| Formula | Symmetry | System | Theory | Remark | Result |
|---|---|---|---|---|---|
| tetragonal Bi1 S4 Sb1 Sn1 | I-4m2 | 2 GPa | DFT (PBE) | - | mean atomic volume 25.0 Å^3/atom |
| orthorhombic F2 Ge1 | P2_12_12_1 | +4.5% strain along the [001] axis, no transverse cell relaxation | rev-vdW-DF2 | - | effective mass of electrons 1.17 mₑ |
| ordered Hf0.5Zr0.5SnS4 | - | sheet | DFT (r2SCAN) | - | direction-averaged hole mass mh (harmonic mean) 0.379 mₑ |
| tetragonal O4 Ti1 V1 | I-4m2 | - | revTPSS | doubtful: it includes the strain energy of another functional's geometry | structural energy difference relative to the P21/c form 21.14 meV atom⁻¹ |
| tetragonal Al1 N6 Sc4 Y1 | P4mm | biaxial ε∥ = -2%, (001) plane | DFT (PBEsol) | - | strain along the (001) plane normal 1.766 % |
| rhombohedral ordered GaTe0.25Se0.5S0.25 | R3m | biaxial ε∥ = +4.5%, (0001) plane | optB88-vdW | - | theoretical band-gap energy 0.33 eV |
| triclinic ordered Hf0.75Zr0.25O2 | P1 | biaxial ε∥ = -0.75%, (001) plane | SCAN | - | direction-averaged hole mass mh (harmonic mean) 1.967 mₑ |
| cubic ordered Ba0.5Sr0.5HfO3 | Fm-3m | - | DFT (PBEsol) | - | lowest optical phonon frequency at Γ (imaginary shown as negative) 58.24 cm^-1 |